First-principles data

a free-standing (011) film of 8 cation layers cut from polar orthorhombic (Pca21) Hf0.5Zr0.5O2, polar axis c, Hf and Zr in alternate planes, with 1 H2O taken up on each face and 1 × (H⁺ taken off on the positive face and H⁺ added on the negative face) per 37 Å² cell by LDA on r²SCAN+rVV10 geometries (remark: not checked against measurements; sensitive to the arrangement of H) → electron potential energy in vacuum outside the positive polar surface minus that outside the negative one 0.15 eV
a free-standing (111) film of 5 cation layers cut from polar orthorhombic (Pca21) ZrO2, polar axis c, at -1.5% biaxial strain, with 1 × (OH⁻ added on the positive face and H⁺ added on the negative face) per 44 Å² cell by r²SCAN on r²SCAN+rVV10 geometries (remark: not checked against measurements; sensitive to the arrangement of H) → electron potential energy in vacuum outside the positive polar surface minus that outside the negative one 0.22 eV
a free-standing (111) film of 5 cation layers cut from polar orthorhombic (Pca21) HfO2, polar axis c, with 1 × (F⁻ added on the positive face and H⁺ added on the negative face) per 45 Å² cell by r²SCAN on r²SCAN+rVV10 geometries (remark: not checked against measurements; sensitive to the arrangement of H) → electron potential energy in vacuum outside the positive polar surface minus that outside the negative one 1.43 eV
unsupported (0001) nanosheet of 3 cation layers taken from the wurtzite polymorph of GaN (P6_3mc), 3 H⁺ on the negative surface balanced by as many OH⁻ on the positive surface, adsorbed in a 35 Å² (2×2) cell by r²SCAN on r²SCAN+rVV10 geometries (remark: not checked against measurements; sensitive to the arrangement of H) → electron potential energy in vacuum outside the positive polar surface minus that outside the negative one 2.44 eV
unsupported (0001) nanosheet of 7 cation layers taken from the wurtzite polymorph of AlN (P6_3mc), 3 H⁺ on the negative surface balanced by as many OH⁻ on the positive surface, adsorbed in a 33 Å² (2×2) cell by LDA on r²SCAN+rVV10 geometries (remark: not checked against measurements; sensitive to the arrangement of H) → electron potential energy in vacuum outside the positive polar surface minus that outside the negative one 1.81 eV